{"formula": "orthorhombic La₂SnO₅", "sg": "Pnma, #62", "case": "(101) facet, top layer SnO₂, then LaO₂, from the bulk band edges", "xc": "r²SCAN", "electron affinity [eV]": 2.37}
{"formula": "NiO", "sg": "Fm-3m", "case": "(110) surface, ending in NiO over NiO, from the bulk band edges", "xc": "r2SCAN+U", "electron affinity [eV]": 2.30, "measured": "NiO (Fm-3m): electron affinity 1.8 eV"}